Computed values

Na12Sr2CaC9N18 [#164]
functional: r2SCAN meta-GGA
total (electronic + ionic) dielectric constant: 8.0

CoVB3 [#63], spin-orbit: if heavy
functional: linear response in r²SCAN
electron-phonon coupling parameter λel-ph: 0.22

V5S8 [#12]
functional: r2SCAN meta-GGA
density: 3.41 g cm⁻³
energy relative to competing phases: 34 meV per atom
cohesion energy: 4.78 eV/atom
measured: density 3.9 g/cm³ (single crystal, F2/m setting, measured density)

Co4FeTiSi2 [#123]
functional: r2SCAN meta-GGA
total magnetic moment per atom: 1.00 μB per atom

Be2ZnO3 [#44], temperature: 300
functional: HSE06 hybrid DFT
maximum directional lattice thermal conductivity κ_lat at T = 300 K (BTE with HSE06 force constants): 52.41 W/m·K
average isotopically pure lattice thermal conductivity at 300 K (BTE, HSE06): 44.62 W/m·K
relative weight of the four-phonon channel in the scattering of phonons that carry heat, from HSE06-based Boltzmann transport at 300 K: 3.4 %
thermal-conductivity-weighted median phonon mean free path at 300 K from HSE06 BTE calculations: 136.0 nm
aa component of the lattice thermal conductivity tensor at 300 K (phonon Boltzmann equation, DFT-HSE06): 37.49 W/m·K
HSE06-BTE κl ∥ b at 300 K: 52.41 W/m·K

Ti6IrNbO16 [C2/m]
functional: r2SCAN meta-GGA
total magnetic moment per atom: 0.00 μB per atom

ScAgS2 [#166]
functional: r2SCAN meta-GGA
rigidity modulus: 14 GPa
Young's modulus E: 39 GPa

Co2FeSc [#225]
functional: DFT (PBEsol)
phonon-limited resistivity along the most conductive direction at 300 K: 11.97 micro-ohm cm
mean spin polarization of the phonon-limited electrical conductivity: 57 %
magnitude of the mean phonon-limited current spin polarization: 57 %
highest spin polarisation of the phonon-limited conductivity along any direction: 57 %

KPo4Te3 [#221]
functional: r²SCAN, from the optical spectrum
free-carrier plasma frequency ωp: 8.75 eV

NaScTi2O6 [Pmc21]
functional: PBE0, of the electrons alone, at long wavelengths
optical birefringence: 0.023
refractive index n: 2.217

AlGaLa2O6 [#148], (10-14) facet
functional: r2SCAN meta-GGA
E_surf: 1.32 J m-2

Mg2Hf2Te4IBr3 [P3m1]
functional: r²SCAN+rVV10, with independent particles
Im(ñ) of the film at 193 nm: 1.23
film RI at 193 nm: 2.29

BaKSb [#216], temperature: 900, bands: hse06, carriers: holes, doping: 19
functional: phonons at Γ and the response to a field (r²SCAN)
AMSET input static dielectric constant ε0: 9.0
effective polar phonon energy: 16 meV

In4Hg2O2SeS4Cl2 [#1]
functional: r²SCAN+rVV10
rigidity modulus: 12 GPa
Young's modulus E: 33 GPa

SnPd3O8 [#14], temperature: 900, carriers: electrons, doping: 19
functional: r2SCAN meta-GGA
electron POP scattering rate at 900 K (undoped crystal): 139.2 per ps
electron DP constant: 5.0 eV
clamped-ion permittivity ε∞ used for AMSET transport calculations: 13.7
AMSET input static dielectric constant ε0: 18.4
effective polar phonon energy: 47 meV
longitudinal elastic constant cl (input to AMSET): 324 GPa

Cu3Si [#59]
functional: r2SCAN meta-GGA
incompressibility: 164 GPa

InZnCsAs2 [#14]
functional: HSE06+D3
enthalpy of formation: -0.47 eV/atom

Al2Sc2MgBaSi2O12 [#5]
functional: r2SCAN meta-GGA
rigidity modulus: 37 GPa
Young's modulus E: 98.7 GPa

Cu2Pt4SiB2S10 [Pmna]
functional: r2SCAN meta-GGA
phonon mean free path at which the normalized cumulative κL reaches 0.5 (BTE with r2SCAN, T = 300 K): 143.3 nm
mean κ_lat at 300 K with no phonon–isotope scattering (r2SCAN phonon BTE): 13.70 W/m·K
four-phonon contribution to the total scattering rate of heat-carrying phonons at 300 K (BTE, r2SCAN): 5.4 %

IrLaSr4 [#87]
functional: r2SCAN meta-GGA
rigidity modulus: 12 GPa
Young's modulus E: 28 GPa

Sc2GeN [P63/mmc], (21-30) surface
functional: r2SCAN meta-GGA
E_surf: 1.52 J m-2

Mg2Ni9Ga8 [R-3m]
functional: r2SCAN meta-GGA
electron-phonon resistivity at 300 K: 9.5 micro-ohm cm

MoVSc2C4 [#187]
functional: r2SCAN meta-GGA
density: 5.44 g cm⁻³
energy relative to competing phases: -29 meV per atom
cohesion energy: 6.69 eV/atom
N(EF): 0.26 per eV per atom

Ni2PO4F [#9], temperature: 300
functional: Boltzmann equation in PET-OMat, on a structure that the potential relaxed and DFT didn't
orientationally averaged κph at T = 300 K from the BTE with MLIP force constants: 3.23 W/m·K
orientation-averaged phonon thermal conductivity at 300 K excluding phonon-isotope scattering (BTE with MLIP force constants): 3.24 W/m·K
mean relative phonon linewidth at 300 K (BTE, machine-learning potential): 2.30 %
fractional contribution of the wave-like channel to κph at T = 300 K from the BTE using a machine-learning potential (MLP): 16.71 %
fractional four-phonon scattering rate Γ4/Γ_tot of heat-carrying phonons at 300 K from the Boltzmann transport equation (BTE) using an ML interatomic potential: 6.8 %
phonon mean-free-path at a normalised accumulated thermal conductivity of 0.5 at 300 K (Peierls–Boltzmann equation, ML interatomic potential): 24.9 nm

Si5As6H2 [I-43m]
functional: r2SCAN meta-GGA
energy relative to competing phases: 40 meV per atom

GaZnHgCuTe4 [#82], temperature: 300
functional: r2SCAN meta-GGA
LTC in the direction of easiest heat flow at 300 K from the phonon Boltzmann equation at the r2SCAN level: 2.77 W/m·K
mean κ_lat at 300 K with no phonon–isotope scattering (r2SCAN phonon BTE): 2.65 W/m·K
four-phonon contribution to the total scattering rate of heat-carrying phonons at 300 K (BTE, r2SCAN): 18.7 %
phonon mean free path at which the normalized cumulative κL reaches 0.5 (BTE with r2SCAN, T = 300 K): 79.3 nm
a-axis lattice thermal conductivity at 300 K (r2SCAN, phonon BTE): 2.77 W/m·K
b-axis lattice thermal conductivity at 300 K from the Boltzmann transport equation with r2SCAN: 2.77 W/m·K

Ga3N2O2F11 [#14]
functional: HSE06 hybrid DFT
calculated energy band gap: 5.35 eV

Sb2SiO5 [#36], (100) facet
functional: r²SCAN+rVV10
ionization potential: 7.29 eV

Sn4O7 [P42/m], (100) surface
functional: r2SCAN meta-GGA
E_surf: 0.69 J m-2

In2Re7Y3 [#166]
functional: r2SCAN meta-GGA
volume: 19.0 Å^3/atom

Ti5CN4 [#87], spin-orbit: if heavy
functional: r²SCAN with the coupling to phonons
electronic heat capacity coefficient calculated with r2SCAN, after any correction for spin-orbit interaction: 14.57 mJ/(mol K²)

zeta-phase Ta4C3, spin-orbit: if heavy
functional: Ziman's formula (on r²SCAN's electron-phonon coupling, with PBEsol's spin-orbit correction)
(1/ρ)(dρ/dT) of the phonon-limited resistivity at 300 K in r2SCAN with any SOC correction: 0.418 % per K